Simulation summary

Task: estimate the rev-vdW-DF2//r2SCAN+rVV10 result for the removal of one surface atom as GeO(g) on Ge(100) slab with O surface coverage of 3.1 atoms per square nanometre, built from the bare p(2×2) surface with buckled dimers (lateral cell area of 1.28 nm²) (remark: not checked against measurements; a rebuilt layer, which a real surface needn't reach; an upper bound).
Answer: E_rem, lowest value among the sites found, any ligands sourced from the surface 2.32 eV

Task: estimate the r2SCAN on HSE06 geometries result for a carbon interstitial in 4H-SiC (4H phase, -1 charge state, spin-1/2 state, near-Cs symmetry).
Answer: total spin population on the C atoms 0.86 electrons and total spin population on the Si atoms 0.14 electrons